Calculated properties

We ran r2SCAN meta-GGA on Al on Zr's site next to interstitial H in HfZrO4 in Pc (net spin 1 μB at charge +1 and 0 μB at charge 0) (remark: the same atoms are lower as another defect; one charge would lose its carrier to a band; such values missed their lab check) and found that its effective phonon energy ħΩ in charge state +1, along the +1/0 configuration coordinate is 22 meV, its Franck–Condon shift dFC in charge state 0, from the geometry of charge state +1 is 1.42 eV, its mean number of phonons emitted (Huang–Rhys factor) on relaxing in charge state 0 from the charge +1 geometry is 36, its effective phonon energy ħΩ in charge state 0, along the +1/0 configuration coordinate is 35 meV and its free-to-bound emission linewidth at 0 K (electron capture in charge state +1) is 0.60 eV.

When Si dopant on the Hf site at the 180° (010) domain wall in orthorhombic Pca2_1 Hf0.5Zr0.5O2 (with the tetragonal pattern kept and the polar layers in register, cations ordered in planes that alternate along c, at -1% biaxial strain across the polar axis, charge 0, defect at (0, 0, 0) of the non-polar parent's cell, one defect per 53 Å² of wall) is calculated with PBEsol on r2SCAN+rVV10 geometries (remark: not checked against measurements; the wall slides freely from some places; the wall is held partway through a step, so it depends on the defects' spacing), the defect–domain-wall binding energy (positive = attractive) is 0.811 eV.

When an O atom (of a hydroxyl; neighbours In at 2.17 Å (which has 5 O), In at 2.32 Å (6 O), In at 2.34 Å (6 O); H at 0.974 Å; 0.97 Å from the defect) at interstitial H (charge +1; as a hydroxyl; nearest metals Zn at 2.4 Å, In at 2.4 Å, In at 2.7 Å, In at 2.8 Å and In at 3.0 Å) in amorphous In-Ga-Zn oxide (In:Ga:Zn = 4:2:3) is calculated with r2SCAN with a full core hole (remark: such values missed their lab check; a learned potential made the glass), the O K-edge NEXAFS onset shift referenced to the same atom without the defect is 1.94 eV and the O K-edge XANES centroid shift (same atom, with defect minus without) is 1.10 eV.

When an isolated Nb adatom on the bare RuO2(110) surface (including any reaction with the surface) is calculated with r2SCAN+rVV10 (remark: this method missed its lab check; it reacts with the surface, and a lower structure may well be missing; the slab's magnetism may be an artefact), the Eb = E_slab + E_atom − E_slab+atom is 10.08 eV.

We ran r2SCAN meta-GGA on an O atom (bonded to 3 Ga; 3.51 Å from the defect) at an O vacancy (charge 0; the missing O was bonded to 1 In and 2 Ga; nearest metals Ga at 1.5 Å, In at 1.9 Å, Ga at 2.4 Å, Ga at 3.3 Å and Ga at 3.7 Å) in amorphous In-Ga-Zn oxide (In:Ga:Zn = 2:3:1) (remark: such values missed their lab check; a learned potential made the glass) and found that its nuclear quadrupole coupling constant C_Q of ¹⁷O is 5.13 MHz and its EFG tensor asymmetry is 0.52.

When the gas-phase dissociative ionization e⁻ + Ge(vinyl)3 → Ge(vinyl)2⁺ + C2H3 + 2 e⁻ is calculated with CCSD(T)//ωB97X-D3(BJ) (remark: not checked against measurements), the Eth (thermochemical, 0 K) is 10.29 eV.

We ran r2SCAN+rVV10 on Al_3 on clean TiC(100) (lowest heaped or upright form) and found that its minimum Al–Al distance within the cluster is 2.57 Å, its shortest adsorbate–C(surface) distance is 1.95 Å, its cluster charge by Bader (QTAIM) partitioning is 1.38 e, its cluster net spin magnetic moment from Hirshfeld analysis is 0.0 Bohr magnetons and its cluster/support interaction energy with the isolated cluster kept at its adsorbed geometry (positive for attraction) is 5.01 eV.

When SiF on Rh(100) (1.16 nm² cell) is calculated with rev-vdW-DF2, the E_f/adsorbate (mean) at 0.9 per nm², gas references HF, SiH4 and H2 is -3.83 eV, the E_f/adsorbate (mean) at 5.2 per nm², gas references HF, SiH4 and H2 is -3.92 eV, the E_f/adsorbate (mean) at 7.7 per nm², gas references HF, SiH4 and H2 is -3.86 eV, the E_f/adsorbate (mean) at 10.3 per nm², gas references HF, SiH4 and H2 is -3.61 eV, the E_f/adsorbate (mean) at 11.2 per nm², gas references HF, SiH4 and H2 is -3.47 eV and the E_f/adsorbate (mean) at 12.0 per nm², gas references HF, SiH4 and H2 is -3.32 eV.

We ran r2SCAN on HSE06 geometries on the complex formed by Lu on the Hf site and W on the Hf site in m-HfO2 (charge 0, spin 1/2, about C1 symmetry, nucleus: O with 1 W at 1.96 Å, 1 Hf at 2.04 Å and 1 Lu at 2.17 Å, 1.96 Å from the atom with the most spin) and found that its ¹⁷O quadrupole coupling constant is -2.84 MHz and its Voronoi atomic spin population ρ is 0.028 electrons.

We ran r2SCAN meta-GGA on an In atom (bonded to 5 O; 3.01 Å from the defect) at interstitial H (charge -1; as a hydroxyl; nearest metals Ga at 2.4 Å, In at 2.8 Å, In at 3.0 Å, In at 3.2 Å and Ga at 3.2 Å) in amorphous InGaZnO_x (In/Ga/Zn molar ratio 3/2/1) (remark: not checked against measurements; a learned potential made the glass; it may ionize in a larger cell; metals trap two of the electrons, and in HSE06 such forms are almost never as stable as charge +1; includes a lasting rearrangement of the glass; without the cell's charged background, about 0.2 eV higher per unit of positive charge; with the core hole its sign may differ) and found that its initial-state In 1s binding energy relative to the average for indium in the defect-free film is -0.08 eV and its initial-state In 1s core-level shift (CLS) from the same atom's binding energy in the pristine structure is 0.06 eV.

When the reaction H(g) + SiH2Cl* → SiH2* + HCl(g) (abstraction by a radical) at a surface Si atom on otherwise H-covered 3C-SiC(001)-2×1 (a neighbouring Si bears H, 1.52 nm² cell) is calculated with transition-state theory on r2SCAN+rVV10 (remark: this method missed its lab check on barriers), the log10 of the reaction rate per free site in s⁻¹ from the gas at 1 Torr and 1100 °C is 4.4, the log10 of the reaction rate per free site in s⁻¹ from the gas at 1 Torr and 1350 °C is 4.7 and the log10 of the reaction rate per free site in s⁻¹ from the gas at 1 Torr and 1600 °C is 4.9.

When a bilayer of H-MoSTe (Te-Mo-S from the bottom) on H-MoSTe (S-Mo-Te from the bottom) sliding from AbA BcB to AbA CaC stacking (sites lettered from the bottom, anions in capitals) is calculated with r2SCAN+rVV10 (remark: this method missed its lab check), the shear domain wall thickness in the FK model is 4.51 nm.

We ran optB88-vdW//rev-vdW-DF2 on SiH2 adsorbed on Ru/Si-terminated CsCl-type RuSi(110) precovered with 15.4 F per nm² (0.97 nm² cell) (remark: the same calculation in rev-vdW-DF2 missed its lab check on clean surfaces; the surface itself rearranges; the layer rearranges into a lower form than its reference; the search may have missed a lower arrangement of the layer; may include a further rebuilding of the surface; the layer is metastable) and found that its E_form using SiH4 gas and H2 gas as references is 0.21 eV and its change in adsorption energy relative to the clean surface (positive = weaker binding) is 0.92 eV.

We ran PBEsol ΔSCF on r2SCAN+rVV10 geometries on a Si atom (bonded to N and 3 C) of intact adsorbed SiMe3(NH2) on bare Cu(111) surface (coverage 1.14 per nm²) (remark: not checked against measurements; the hole is probably overscreened in this small cell) and found that its core-level Si 2p3/2 binding-energy shift (relative to Si bonded to N and 3 C in gaseous SiMe3(NH2), after adding the adsorbate-free surface's work function) is -0.06 eV.

We ran r2SCAN meta-GGA on a Si dangling bond back-bonded to two O atoms and one Si atom near the SiO2/Si0.75Ge0.25(110) interface (Si0.75Ge0.25 strained to Si) (1.4 Å into the amorphous SiO2 from interface 1, total charge 0, reaction: Si-Cl + H2O → Si-OH + HCl) (remark: one path at one site in one model; a higher saddle may be missing; only H's modes are counted, with one too many at the saddle; not checked against measurements) and found that its change in forward barrier height due to zero-point energy, for hydrogen is 0.000 eV, its ZPE correction to the forward barrier (D) is 0.000 eV, its ΔZPE of the reverse barrier with hydrogen is 0.103 eV, its zero-point energy correction to the reverse barrier for deuterium is 0.073 eV, its zero-point energy correction to the reaction energy, with hydrogen is -0.103 eV and its ΔE_ZPE (reaction, D) is -0.073 eV.

When H2S (one molecule) on free-standing 1H-MoS2 monolayer with a ring pore of three Mo and three S columns is calculated with r2SCAN+rVV10 (remark: r2SCAN+rVV10 missed its lab check on the few such cases measured; the empty sheet may be in a higher spin state; one such state, which may not be the lowest), the energy relative to the free gas, dissociated and chemisorbed is -2.69 eV.

When atomic I adsorbed on Si-terminated CoSi2(111) precovered with 1.3 iPr-amd per nm² (1.49 nm² cell, iPr-amd: N,N'-diisopropylacetamidinate) is calculated with rev-vdW-DF2, the q_ads (Bader) is -0.34 e, the work function shift upon adsorption is 0.07 eV and the highest adsorbate normal-mode frequency (harmonic approximation) is 101 cm^-1.

When an O atom (neighbours Zn at 1.96 Å (which has 4 O), Zn at 1.97 Å (3 O), Zn at 2.06 Å (5 O), In at 2.18 Å (4 O); 2.49 Å from the defect) at an O vacancy holding one H (charge -1; as H on metal; the missing O was bonded to 1 In and 3 Zn; nearest metals In at 1.7 Å, Zn at 1.9 Å, Zn at 2.0 Å, Zn at 2.2 Å and Zn at 3.1 Å) in non-crystalline In-Zn oxide of metal composition In:Zn = 1:3 is calculated with r2SCAN meta-GGA (remark: not checked against measurements; a learned potential made the glass; it may ionize in a larger cell; metals trap two of the electrons, and in HSE06 such forms are almost never as stable as charge +1; without the cell's charged background, about 0.2 eV higher per unit of positive charge; with the core hole its sign may differ), the initial-state O 1s binding energy relative to the average for oxygen in the defect-free film is -0.29 eV and the initial-state O 1s core-level shift (CLS) from the same atom's binding energy in the pristine structure is -0.41 eV.

We ran transition-state theory with Eckart tunneling on ωB97M-V//ωB97X-D3(BJ) on the gas-phase reaction SiClI2CH3 + HI → SiClI3 + CH4 (remark: this method missed its lab check on rates) and found that its log₁₀ of the second-order rate constant (cm³ molecule⁻¹ s⁻¹) in the infinite-pressure limit at 100 °C is -44.7, its log₁₀ of the second-order rate constant (cm³ molecule⁻¹ s⁻¹) in the infinite-pressure limit at 200 °C is -38.3, its log₁₀ of the second-order rate constant (cm³ molecule⁻¹ s⁻¹) in the infinite-pressure limit at 300 °C is -34.1 and its log₁₀ of the second-order rate constant (cm³ molecule⁻¹ s⁻¹) in the infinite-pressure limit at 400 °C is -31.1.

When the reaction H2S(g) → S(surface) + H2(g) on initially bare Al(100), after adsorbing 6.3 S per nm² (1.27 nm² cell) is calculated with rev-vdW-DF2//r2SCAN+rVV10 (remark: r2SCAN+rVV10 missed its lab check; a rebuilt layer, which a real surface needn't reach), the mean reaction energy between zero coverage and this coverage is -1.86 eV.

When an As vacancy near the interface of pseudomorphic In0.5Ga0.5As on InP(001) (9.6 Å into the In0.5Ga0.5As from interface 2, at a site bonded to 2 Ga + 2 In) is calculated with TASK (remark: one site in one model; one charge is only metastable; the same calculation in HSE06 missed its lab check), the ε(+3/+2) − E_VBM, In0.5Ga0.5As is -0.26 eV, the ε(+3/+1) − E_VBM, In0.5Ga0.5As is -0.52 eV and the ε(+2/+1) − E_VBM, In0.5Ga0.5As is -0.78 eV.

When the etch step H2O2(g) → H2O (near the surface, with no covalent bond to it) + O (on a further Si), with the surface's Si-Si parted, and Si-H formed (the first reaction of H2O2 near the Si-Si back bond of (*Si)3Si(OH)) on H-covered Si(111) with one adatom bound to each topmost Si (1.15 nm² cell) is calculated with transition-state theory on HSE06-D3(BJ)//r2SCAN+rVV10 (remark: r2SCAN+rVV10 missed its lab check on barriers; another bond may react more easily), the log10 of the reaction rate per free site in s⁻¹ from the gas phase at 1 Torr and 25 °C is -12.7, the log10 of the reaction rate per free site in s⁻¹ from the gas phase at 1 Torr and 250 °C is -6.5, the log10 of the reaction rate per free site in s⁻¹ from the gas phase at 1 Torr and 600 °C is -3.0, the decadic logarithm of the barrier-crossing rate constant in s⁻¹ from the adsorbed state at 25 °C is -7.7, the decadic logarithm of the barrier-crossing rate constant in s⁻¹ from the adsorbed state at 250 °C is 0.9 and the decadic logarithm of the barrier-crossing rate constant in s⁻¹ from the adsorbed state at 600 °C is 5.6.

When the attack of H2O2 on the Si-N bond of the silicon nitride model cluster Si(NHSiH3)2(OH)-NHSiH3 in aqueous solution, cleaving it with the O-O bond of H2O2 preserved (3 further explicit waters, etchant at 1 mol/L, associative path) is calculated with ωB97M-V/C-PCM//B3LYP-D4 (remark: this method missed its lab check), the ΔG of the reactant complex vs. separated reactants (25 °C) is 26.7 kJ/mol, the ΔG of TS1 for Si-O bond formation at 25 °C with respect to the separate reactants is 96.5 kJ/mol, the ΔGIM relative to the sum of the isolated reactants (adduct intermediate, T = 25 °C) is 41.0 kJ/mol, the Gibbs energy at 25 °C of the second transition state, where the silicon–nitrogen bond breaks, referenced to infinitely separated reactants is 41.5 kJ/mol and the Gibbs free energy change from the separated reactants to the product complex at 25 °C is 3.7 kJ/mol.

We ran rev-vdW-DF2 on an ordered monolayer of the phosphonic acid C4H11O3P (R-PO(OH)2 → RPO3* + H2, R = butyl) on clean gold (111) surface (4.58 molecules per nm², 1 per cell) (remark: this kind of calculation missed its lab check; such tilts were far too large; without the herringbone reconstruction) and found that its chain tilt θt away from the perpendicular to the surface is 40 degrees.

We ran r2SCAN ΔSCF on r2SCAN+rVV10 geometries on a Cl atom (bonded to Al of the surface) of reacted SiMe3Cl (split into C3H9Si (on O) and Cl (on Al)) on hydroxyl-covered α-Al2O3(0001) bearing 5.1 bridging and 5.1 terminal OH per nm² (coverage 0.73 per nm²) (remark: its lab check passed, but had no case like this; other products may be lower) and found that its EB(Cl 2p3/2) (adsorbate-free surface E_vac = 0, calibrated to one experimental line) is 205.03 eV.

We ran optB88-vdW//rev-vdW-DF2 on Al(CH3)2ClI* on Al/Cu-terminated η2-CuAl(001), Miller indices in the b < c < a setting (remark: the same calculation in rev-vdW-DF2 missed its lab check) and found that its formation energy (reference states: Al(s), CH4(g), HCl(g), HI(g), H2(g)) is -3.43 eV.

When the reaction SiH3Cl* → SiH3* + Cl* on Si-terminated C54-TiSi2(111) precovered with 10.3 CH3 per nm² (1.36 nm² cell) is calculated with optB88-vdW//rev-vdW-DF2 (remark: the same calculation in rev-vdW-DF2 missed its lab check on clean surfaces' barriers; the layer has a lower arrangement that the search missed; the surface itself rearranges; counts from the reactant's rearranged layer; the top may be too high, as its layer is in a higher form than the reactant's; may include a further rebuilding of the surface; the barrier may be too low, as DFT didn't follow the whole path), the TS energy vs. gas-phase reactant is 2.26 eV.

We ran PBEsol on rescaled r2SCAN geometries on a free-standing 1 nm diameter [111] nanowire of ScAl in Pm-3m (24 atoms per repeat, as Al12Sc12) (remark: partly reconstructed from the ideal cut) and found that its electronic density of states at the Fermi energy, N(EF) is 1.01 states/(eV atom).

When Cl diffusion along the coincidence interface of Cu(111) with bcc Ta(110) (matched at 14:10 surface cells, rotated by 10.2°, Ta strained by 3.1% and -2.7%) is calculated with RPBE (remark: the same calculation in r2SCAN missed its lab check; an idealized interface), the energy penalty for substitutional occupancy by Cl relative to its most stable state there is 0.24 eV, the energy difference between the substitutional Cl–vacancy pair on Cu sites and the most stable state of Cl there is 0.00 eV and the ΔE of the Cl interstitial or interstitialcy vs. the most stable Cl configuration there is 0.26 eV.

When the aqueous cleavage of the Ge-Si bond of GeH2(SiH3)-SiH3 (a cluster model of SiGe) by OH⁻ (2 further explicit waters, etchant at 1 mol/L, direct path with no adduct) is calculated with PBE0-D3(BJ)/SMD//B3LYP-D4 (remark: this method missed its lab check), the ΔG of the reactant complex vs. separated reactants (25 °C) is 27.7 kJ/mol, the ΔG‡ of the first step (concerted Ge–O formation and Ge–Si cleavage) measured from the separated reactants at 25 °C is 102.8 kJ/mol, the G(intermediate) − G(separated reactants) at 25 °C (bond broken, new group on the center) is 96.0 kJ/mol, the ΔG(separated reactants → TS2) at 25 °C (H transfer) is 101.1 kJ/mol and the Gibbs free energy change from the separated reactants to the product complex at 25 °C is 38.7 kJ/mol.

When the band of the antisymmetric Ti-O stretch of OH bonded to three Ti (mixed with the antisymmetric Ti-O stretch of O bonded to Mo and three Ti; 5 modes per cell) at the reacting site after the step O-H* + MoO2Cl2 → O-MoO2Cl* + HCl on TiN(111), with a full layer of O in the places of the next N, and H on one O in three (0.9 nm² cell) is calculated with rev-vdW-DF2 (remark: an idealized termination; the product may have lower forms), the mean bond distance of the stretching bonds is 2.116 Å.

We ran B3LYP-D4/C-PCM on the aqueous cleavage of the Si-N bond of Si(OH)2F-NHSiH3 (a cluster model of silicon nitride) by H2PO4⁻ (3 further explicit waters, etchant at 1 mol/L, associative path) (remark: this method missed its lab check; ωB97M-V's Si-N barriers are far below those from measured etch rates) and found that its Gibbs free energy increase at 25 °C between the two points that define the ωB97M-V barrier is 34.1 kJ/mol.